AlNi₄Mg₃ [P4/mmm, tetragonal]; r2SCAN meta-GGA; bulk resistivity times mean free path along the axis where the product is largest 12.2 ×10⁻¹⁶ Ω m²